Simulation summary

We ran HSE06 on r2SCAN geometries on an O atom (bonded to 2 In and 1 Ga; 3.15 Å from the defect) at two interstitial H from a split H2 (charge 0; as one H on metal and a hydroxyl; the metals nearest to either H are Zn at 1.6 Å, Zn at 1.9 Å, Ga at 2.3 Å, Zn at 2.5 Å and In at 2.7 Å) in amorphous In-Ga-Zn-O (In:Ga:Zn = 3:1:2) (remark: such values missed their lab check; a learned potential made the glass; includes a lasting rearrangement of the glass) and found that its ¹⁷O quadrupole coupling C_Q (eQV_zz/h) is 4.06 MHz.
When an O atom (bonded to 2 Ga and 1 Zn; 3.52 Å from the defect) at interstitial H (charge +1; as a hydroxyl; nearest metals Ga at 2.4 Å, Zn at 2.5 Å, Ga at 2.8 Å, Zn at 2.9 Å and Ga at 3.1 Å) in amorphous In-Ga-Zn-O (In:Ga:Zn = 3:2:1) is calculated with r2SCAN meta-GGA (remark: such values missed their lab check; a learned potential made the glass), the ¹⁷O quadrupole coupling C_Q (eQV_zz/h) is 5.70 MHz and the quadrupolar asymmetry is 0.80.
When an O atom (bonded to 3 Ga; 3.16 Å from the defect) at interstitial H (charge -1; as a hydroxyl; nearest metals Ga at 2.3 Å, Ga at 2.5 Å, Ga at 2.5 Å, Ga at 2.6 Å and Ga at 2.7 Å) in amorphous In-Ga-Zn-O (In:Ga:Zn = 1:4:1) is calculated with HSE06 on r2SCAN geometries (remark: such values missed their lab check; a learned potential made the glass; it may ionize in a larger cell; metals trap two of the electrons, and in HSE06 such forms are almost never as stable as charge +1), the ¹⁷O quadrupole coupling C_Q (eQV_zz/h) is 4.80 MHz.
When an O atom (bonded to 3 Ga; 2.72 Å from the defect) at an O vacancy holding two H (charge 0; as two H on metals; the missing O was bonded to 3 Ga; nearest metals Ga at 1.9 Å, Ga at 2.1 Å, Ga at 2.6 Å, Ga at 3.0 Å and Ga at 3.4 Å) in a-GaZnO (Ga:Zn = 5:1) is calculated with r2SCAN meta-GGA (remark: such values missed their lab check; a learned potential made the glass), the ¹⁷O quadrupole coupling C_Q (eQV_zz/h) is 6.43 MHz and the quadrupolar asymmetry is 0.07.
We ran r2SCAN meta-GGA on an O atom (bonded to 2 In and 2 Zn; to 2 In and 3 Zn without the defect; 4.00 Å from the defect) at an O vacancy with one H 2.6 Å away (charge -1; as H on metal; the missing O was bonded to 2 In and 1 Zn; the metals nearest to the vacant site are Zn at 1.7 Å, In at 1.7 Å, In at 1.9 Å, In at 3.2 Å and Zn at 3.7 Å) in a-InZnO (In:Zn = 1:2) (remark: such values missed their lab check; a learned potential made the glass; metals trap two of the electrons, and in HSE06 such forms are almost never as stable as charge +1) and found that its ¹⁷O quadrupole coupling C_Q (eQV_zz/h) is 2.22 MHz and its quadrupolar asymmetry is 0.60.
We ran LAK on r2SCAN geometries on an O atom (bonded to 4 In; 3.94 Å from the defect) at an O vacancy holding one H (charge -1; as H on metal; the missing O was bonded to 2 In and 2 Zn; nearest metals Zn at 1.8 Å, In at 1.9 Å, In at 1.9 Å, Zn at 2.5 Å and Zn at 3.1 Å) in amorphous In-Ga-Zn-O (In:Ga:Zn = 5:1:6) (remark: such values missed their lab check; a learned potential made the glass; the structure isn't a minimum in HSE06; metals trap two of the electrons, and in HSE06 such forms are almost never as stable as charge +1; the sign means little, as η is near 1) and found that its ¹⁷O quadrupole coupling C_Q (eQV_zz/h) is 1.20 MHz.
We ran HSE06 on r2SCAN geometries on an O atom (bonded to 1 In and 3 Zn; 3.33 Å from the defect) at an O vacancy (charge +2; the missing O was bonded to 1 In and 3 Zn; nearest metals Zn at 2.0 Å, Zn at 2.5 Å, In at 2.5 Å, Zn at 2.9 Å and Zn at 3.2 Å) in amorphous InGaZnO4 of low density (4.75 g/cm³) (remark: such values missed their lab check; a learned potential made the glass) and found that its ¹⁷O quadrupole coupling C_Q (eQV_zz/h) is -1.24 MHz.
We ran HSE06 on r2SCAN geometries on an O atom (bonded to 2 Ga and 1 Zn; 3.02 Å from the defect) at an O vacancy (charge +2; the missing O was bonded to 4 Zn; nearest metals Zn at 2.4 Å, Zn at 2.8 Å, Zn at 3.0 Å, Zn at 3.1 Å and Ga at 3.6 Å) in amorphous In-Ga-Zn-O (In:Ga:Zn = 1:3:6) (remark: such values missed their lab check; a learned potential made the glass; includes a lasting rearrangement of the glass) and found that its ¹⁷O quadrupole coupling C_Q (eQV_zz/h) is 5.73 MHz.
When an O atom (bonded to 2 Ga and 1 Zn; 3.64 Å from the defect) at an O vacancy holding one H (charge +1; as H on metal; the missing O was bonded to 2 Ga and 1 Zn; nearest metals Ga at 1.7 Å, Zn at 2.0 Å, Ga at 2.5 Å, Zn at 2.9 Å and Ga at 3.1 Å) in a-GaZnO (Ga:Zn = 2:1) is calculated with r2SCAN meta-GGA (remark: such values missed their lab check; a learned potential made the glass; includes a lasting rearrangement of the glass), the ¹⁷O quadrupole coupling C_Q (eQV_zz/h) is 6.04 MHz and the quadrupolar asymmetry is 0.41.
We ran r2SCAN meta-GGA on an O atom (bonded to 1 Ga and 2 Zn; 3.43 Å from the defect) at interstitial H (charge -1; as H on metal; nearest metals Zn at 1.7 Å, Ga at 1.8 Å, Ga at 2.7 Å, Zn at 2.8 Å and Zn at 3.0 Å) in amorphous Ga-Zn oxide (Ga:Zn = 1:2) (remark: such values missed their lab check; a learned potential made the glass; usually not the lowest form at this charge; includes a lasting rearrangement of the glass; the sign means little, as η is near 1) and found that its ¹⁷O quadrupole coupling C_Q (eQV_zz/h) is 2.87 MHz and its quadrupolar asymmetry is 0.93.
When an O atom (bonded to 2 In and 2 Ga at 1.91 to 2.33 Å) in a-InGaO (In:Ga = 2:1) (defect-free, quenched sample 8) is calculated with r2SCAN meta-GGA (remark: such values missed their lab check; a learned potential made the glass), the ¹⁷O quadrupole coupling C_Q (eQV_zz/h) is 1.57 MHz and the quadrupolar asymmetry is 0.28.
When an O atom (bonded to 3 Ga; 3.25 Å from the defect) at interstitial H (charge -1; as a hydroxyl; nearest metals Zn at 2.4 Å, Zn at 2.5 Å, Ga at 2.6 Å, Ga at 2.8 Å and Zn at 3.0 Å) in a-GaZnO (Ga:Zn = 1:1) is calculated with LAK on r2SCAN geometries (remark: such values missed their lab check; a learned potential made the glass; metals trap two of the electrons; includes a lasting rearrangement of the glass), the ¹⁷O quadrupole coupling C_Q (eQV_zz/h) is 5.79 MHz.